1. α-quartz GeO2 [P3121], Hf on Ge's site next to P on Ge's site, charge +1, C1 symmetry, local vibrational mode: the 5th highest of 9, in a phonon gap: r²SCAN angle of the mode eigenvector to the crystallographic c axis at the defect's phosphorus atom 81 deg
2. GaN, beryllium–magnesium complex (Be<sub>i</sub>–Mg<sub>Ga</sub>), charge +1, Cs symmetry, local vibrational mode: the 4th highest of 8, in a phonon gap: r²SCAN angle of the mode eigenvector to the crystallographic c axis at the defect's beryllium atom 13 deg
3. α-Al<sub>2</sub>O<sub>3</sub> [R-3c, no. 167], carbon–carbon complex (C<sub>Al</sub>–C<sub>Al</sub>), charge +4, Ci symmetry, local vibrational mode: the 4th highest of 6, shared by the defect's C and C: r²SCAN angle between the c axis and the displacement of one of the two C atoms in the defect 90 deg